Simulation summary

Q: What does HSE give for thortveitite-type cadmium pyrovanadate?
A: The calculated smallest direct gap is 4.180 eV.

Q: What does HSE give for SnPbSeTe (No. 6)?
A: The calculated smallest direct gap is 0.210 eV.